Calculated properties

Within DFT-r2SCAN, NaCaBO3 (C2/c) is found to have a mean distance between the calcium site and the 6 closest atoms of 2.336 Å.